First-principles data

| formula | space group | method | remark | result |
|---|---|---|---|---|
| Sr2YWO6 | P21/c | r2SCAN+U | - | average partial charge on strontium by Bader partitioning 1.62 e; average partial charge on yttrium by Bader partitioning 2.20 e; average partial charge on tungsten by Bader partitioning 2.87 e; average partial charge on oxygen by Bader partitioning -1.38 e |
| MnAuAl2 | P4/mmm | r²SCAN | - | volume 14.9 A^3/atom |
| Rb2Cu2CrS4 | P42/mcm | HSE | - | computed bandgap 1.19 eV |
| NiPd2Zn3 | P4/mmm | r²SCAN | metallic, and in good metals electrons carry most of the heat | electronic thermal conductivity LσT at 300 K (Wiedemann–Franz) 120 W/(m·K); ratio of bulk modulus to shear modulus 2.98; longitudinal acoustic velocity 4.91 km/s; shear wave velocity 2.36 km/s; Debye sound velocity vD 2.66 km/s; T_Debye 335 K; minimum lattice thermal conductivity 0.96 W/(m·K) |